First-principles data

Ti3MoRh(0 0 1) surface in Cmcm, no. 63, film 6.6 angstroms in thickness
functional: HSE12s
calculated electronic band gap: 0.00 eV

WIr, (110) film, ≈8-Å-thick layer, film plane {100} in the underlying cubic frame, outermost Ir exchanged for Co
functional: PBEsol
workfunction: 4.45 eV

ScSeCl in Pmmn, no. 59, sheet, thickness of 3 layers
functional: HISS
calculated electronic band gap: 2.78 eV

Y3Au2Ag3 in P31m, no. 157, neutral Y-site vacancy (VY), 24-atom cell, μ_i = μ_i(pure element)
functional: r²SCAN
defect formation enthalpy ΔH_f: 2.84 eV